| Formula | Symmetry | Method | States at the Fermi level [per eV per atom] |
|---|---|---|---|
| Au9Zn4 | I4/m | r2SCAN meta-GGA | 0.27 |
| Y2Pd5Au | Pbam, no. 55 | r2SCAN meta-GGA | 0.18 |
| CaNi4Ir2 | I4/mmm, no. 139 | r2SCAN meta-GGA | 0.69 |
| Ti5B2Se | I4/mcm, no. 140 | r2SCAN meta-GGA | 0.70 |
| TiW2 | Fmmm, no. 69 | r2SCAN meta-GGA | 0.84 |
| FeNi | C2/m, no. 12 | r2SCAN meta-GGA | 0.74 |
| YCoNiGe2 | I-4m2, no. 119 | r2SCAN meta-GGA | 0.40 |
| NiPd4Pt | C2/m, no. 12 | r2SCAN meta-GGA | 1.01 |
| MnSb3 | Pnma, no. 62 | r2SCAN meta-GGA | 0.35 |
| LaCo2GeB | I4mm, no. 107 | r2SCAN meta-GGA | 0.53 |
| ScRuSn4 | I4/mcm, no. 140 | r2SCAN meta-GGA | 0.47 |
| NiPt2 | Immm, no. 71 | r2SCAN meta-GGA | 1.03 |